First-principles data

Crystal & Space group & Functional & Remark & ΔH_mix relative to Ni4Zn3Ge (I4/mmm) and Ni4Hg3Ge (I4/mmm) [meV atom⁻¹] \\
\hline
Ni8Zn5HgGe2 & Cmmm, #65 & PET-OMat-S (machine-learned potential) & doubtful: the cell and its end members may not have kept one structure & 33.06 \\